r2SCAN+rVV10//rev-vdW-DF2 gives the reaction Al(acac)(CH3)2* → Al(acac)(CH3)* + CH3* on Pt(111) (acac: acetylacetonate) (remark: the same calculation in rev-vdW-DF2 missed its lab check) a TS energy vs. gas-phase reactant of -1.98 eV. HISS predicts that a-La2O3/a-SiO2 interface with a nearby oxygen vacancy (4.0 Å into the amorphous La2O3 from interface 2, at a site bonded to 4 La) (remark: one site in one model; the glass itself may hold the carrier; not converged with the cell's size; the same calculation in HSE06 missed its lab check) has a defect level (-1/-2) above EV of a-La2O3 of 5.06 eV. r2SCAN+rVV10 on rev-vdW-DF2 geometries gives an ordered monolayer of the thiol C18H38S (R-SH → RS* + ½ H2, R = octadecyl) on bare RuAl(110) (remark: not checked against measurements; r2SCAN+rVV10's magnetism here may be an artefact; a small difference, which magnifies errors) a grafting energy per additional molecule between grafting densities of 3.19 and 3.99 nm⁻² (negative = favourable) of -4.0 eV and a grafting energy per additional molecule between grafting densities of 3.99 and 5.32 nm⁻² (negative = favourable) of -2.8 eV. r2SCAN+rVV10 predicts that the reaction Sn-O + CH3OH → Sn-OCH3 + H-O of one molecule with one Sn-O bond in amorphous SnO2 (at one 2.09 Å bond picked for a low product, with the attacked Sn bonded to 6 O, and the leaving O to 3 Sn at angles of 106° and 124° to the bond, before the molecule comes) (remark: a learned potential made the glass) has a net Bader charge of the tin atom under attack of 2.56 e and a Bader charge on the leaving O atom of -1.26 e. ωB97M-V/C-PCM//B3LYP-D4 gives the aqueous-phase hydrolysis of the Si-C linkage by H3O⁺ in the Si(OH)3-CH3 cluster representing a low-κ organosilicate dielectric (2 further explicit waters, etchant at 1 mol/L, an alternative to the lowest path found, dissociative path) (remark: this method missed its lab check; probably too high, as the hydronium must stay beside the bond) an activation free energy at 25 °C (largest rise from the reactants or any earlier minimum) of 170.1 kJ mol⁻¹. r2SCAN with half a core hole gives an O atom (neighbours Zn at 1.96 Å (which has 4 O), In at 2.15 Å (5 O), In at 2.27 Å (6 O), In at 2.33 Å (6 O); 2.14 Å from the defect) at an O vacancy (charge +2; the missing O was bonded to 2 In and 2 Zn; nearest metals Zn at 2.2 Å, In at 2.3 Å, In at 2.5 Å, Zn at 2.5 Å and In at 3.4 Å) in amorphous InGaZnO_x (In/Ga/Zn molar ratio 10/1/1) (1 eV broadening, energy scale calibrated to ZnO's measured peak) (remark: not checked against measurements; a learned potential made the glass) a peak absorption cross section at the oxygen K edge (1st peak out of 5) of 0.83 Mb, an O K-edge absorption cross section at the 2nd of 5 peaks of 0.80 Mb, an oxygen K-edge X-ray absorption cross section at peak 3 of 5 of 0.94 Mb, an O K-edge absorption cross section at the 4th of 5 peaks of 0.90 Mb and an O K-edge absorption cross section at the 5th of 5 peaks of 0.37 Mb. BEEF-vdW on rev-vdW-DF2 geometries predicts that an ordered monolayer of C6H6O (R-OH → RO* + ½ H2, R = phenyl) on bare Ta(110) substrate (remark: not checked against measurements; a small difference, which magnifies errors; at one density or more, a ring has leant over, and binds through its carbons) has a grafting energy per additional molecule between grafting densities of 3.72 and 4.35 nm⁻² (negative = favourable) of -0.6 eV and a grafting energy per additional molecule between grafting densities of 4.35 and 5.21 nm⁻² (negative = favourable) of -1.0 eV. ωB97M-V/SMD//B3LYP-D4 gives the aqueous cleavage of the Ge-Ge bond of GeH(OH)2-GeH3 (a cluster model of germanium) by water (helped by NH3) (3 further explicit waters, etchant at 1 mol/L, associative path) (remark: this method missed its lab check) a ΔEel(separated reactants → reactant complex) of -44.8 kJ mol⁻¹, an electronic energy of TS1 (Ge–O bond formation and H transfer) relative to the separated reactants of -3.8 kJ mol⁻¹, an electronic energy of the first intermediate (adduct) relative to the separated reactants of -17.2 kJ mol⁻¹, a second-transition-state electronic energy ΔE measured from the isolated reactants (Ge–Ge bond scission) of 34.4 kJ mol⁻¹, a ΔE_elec of INT2 (bond broken, new group on the center) vs. separated reactants of 21.9 kJ mol⁻¹ and an electronic energy of the third transition state (hydrogen transfer) with respect to the separated reactants of 56.0 kJ mol⁻¹.